Task: estimate the optB86b-vdW result for Sb$_{Se}$ in W$_{2}$S$_{3}$Se [P-3m1] (1 in 6) (remark: doubtful: the moment doesn't fit the electron count, so bands are partly filled on this k-mesh).
Answer: net spin moment of the cell 0.766 μB and largest spin moment on one atom 0.115 μB

Q: What does DFT (PBEsol) give for neutral V$_{Ge}$ in hafnium germanate [Cmmm] (24-atom cell)?
A: The net spin moment of the cell is 4 μB and the largest spin moment on one atom is 0.845 μB.

Q: What does DFT (PBE) give for Ni$_{Fe}$ in CrFeO$_{3}$ [R-3] (1 in 8)?
A: The net spin moment of the cell is 14 μB and the largest spin moment on one atom is 3.508 μB.

Q: What does DFT (PBEsol) give for Hg$_{Al}$ in InAlN$_{2}$ [I-42d] (1 in 10)?
A: The net spin moment of the cell is 0.999 μB and the largest spin moment on one atom is 0.112 μB.

Task: estimate the DFT (PBE) result for neutral V$_{Si}$ (site 2 of 2) in SnGe$_{2}$Si$_{3}$N$_{8}$ [C2] (28-atom cell).
Answer: net spin moment of the cell 4.001 μB and largest spin moment on one atom 0.527 μB

Q: What does DFT (PBE) give for In$_{Cd}$ in CdMgSSe [P3m1] (1 in 9) (remark: doubtful: the moment doesn't fit the electron count, so bands are partly filled on this k-mesh)?
A: The net spin moment of the cell is 0.726 μB and the largest spin moment on one atom is 0.174 μB.

Q: What does DFT (PBE) give for neutral V$_{Sb}$ in zinc-blende aluminium antimonide (32-atom cell) (remark: doubtful)?
A: The net spin moment of the cell is 0.499 μB and the largest spin moment on one atom is 0.019 μB.

Q: What does r2SCAN meta-GGA give for Cl substituting for O (6-fold site) in BaTiO3 [Cmm2] (under +2.4% of biaxial strain in the (110) plane, 1 in 18) (remark: doubtful)?
A: The net spin moment of the cell is 0.186 μB and the largest spin moment on one atom is 0.039 μB.

Q: What does r2SCAN+rVV10 give for Cd$_{Ga}$ in ScIn$_{2}$GaN$_{4}$ [P3m1] (1 in 4)?
A: The net spin moment of the cell is 0.999 μB and the largest spin moment on one atom is 0.191 μB.

Q: What does r2SCAN meta-GGA give for neutral Li$_{i}$ in InVC$_{2}$ [P3m1] (36-atom cell) (remark: doubtful: the moment doesn't fit the electron count, so bands are partly filled on this k-mesh)?
A: The net spin moment of the cell is 0.555 μB and the largest spin moment on one atom is 0.092 μB.

Q: What does DFT (PBE) give for Ge$_{N}$ in Ga$_{2}$Al$_{2}$NP$_{3}$ [C2] (1 in 4) (remark: doubtful)?
A: The net spin moment of the cell is 0.104 μB and the largest spin moment on one atom is 0.025 μB.

Q: What does vdW-DF give for Se$_{N}$ (site 6 of 8) in SnSi$_{5}$N$_{8}$ [Pm] (1 in 16)?
A: The net spin moment of the cell is 1 μB and the largest spin moment on one atom is 0.352 μB.

Task: estimate the DFT (PBE) result for Zn$_{Tl}$ in thallium fluorosilicate [Fm-3m] (1 in 8).
Answer: net spin moment of the cell 1 μB and largest spin moment on one atom 0.929 μB

Task: estimate the DFT (PBE) result for Bi substituting for W in a sheet of WTe2 (under -0.75% of biaxial strain in its plane, 14.3% Bi) (remark: doubtful: the moment doesn't fit the electron count, so bands are partly filled on this k-mesh).
Answer: net spin moment of the cell 0.555 μB and largest spin moment on one atom 0.029 μB

Task: estimate the r2SCAN+rVV10 result for neutral Te$_{Mo}$ (site 4 of 4) in Mo$_{4}$Se$_{7}$Te [P3m1] (48-atom cell) (remark: doubtful).
Answer: net spin moment of the cell 0.373 μB and largest spin moment on one atom 0.093 μB

Q: What does DFT (PBEsol) give for neutral V$_{Si}$ in silicon(IV) oxide [Fddd] (36-atom cell)?
A: The net spin moment of the cell is 3.999 μB and the largest spin moment on one atom is 0.793 μB.

Q: What does DFT (PBEsol) give for Ti-site vanadium (site 1 of 2) in HfZrTi$_{2}$O$_{8}$ [Cmm2] (25% V)?
A: The net spin moment of the cell is 1 μB and the largest spin moment on one atom is 0.738 μB.

Task: estimate the DFT-LDA result for neutral V$_{P}$ (site 4 of 4) in In$_{5}$P$_{4}$As [Cm] (30-atom cell) (remark: doubtful).
Answer: net spin moment of the cell 0.001 μB and largest spin moment on one atom 0.000 μB

Q: What does PBEsol+D3 give for neutral V$_{Cd}$ in defect chalcopyrite cadmium selenogallate (35-atom cell) (remark: doubtful: the moment doesn't fit the electron count, so bands are partly filled on this k-mesh)?
A: The net spin moment of the cell is 1.239 μB and the largest spin moment on one atom is 0.227 μB.

Task: estimate the PBEsol+U result for Ni$_{Zn}$ (site 1 of 2) in Mg$_{3}$CdZn$_{2}$O$_{6}$ [P3m1] (1 in 6) (remark: doubtful: the moment doesn't fit the electron count, so bands are partly filled on this k-mesh).
Answer: net spin moment of the cell 2.125 μB and largest spin moment on one atom 1.711 μB

Q: What does DFT-LDA give for neutral V$_{S}$ in anhydrous calcium sulfate [F-43m] (24-atom cell)?
A: The net spin moment of the cell is 6 μB and the largest spin moment on one atom is 1.454 μB.

Q: What does r2SCAN+D3(BJ)-ATM give for neutral V$_{Y}$ in yttrium monoaluminate [R32] (40-atom cell)?
A: The net spin moment of the cell is 3 μB and the largest spin moment on one atom is 0.466 μB.

Task: estimate the DFT (PBEsol) result for P$_{Se}$ in manganese monoselenide [R-3m] (1 in 14) (remark: doubtful).
Answer: net spin moment of the cell 0.001 μB and largest spin moment on one atom 3.914 μB

Task: estimate the revPBE result for neutral V$_{Sc}$ (site 1 of 3) in Sc$_{6}$InAlN$_{8}$ [Pmmm] (32-atom cell) (remark: doubtful: the moment doesn't fit the electron count, so bands are partly filled on this k-mesh).
Answer: net spin moment of the cell 1.649 μB and largest spin moment on one atom 0.280 μB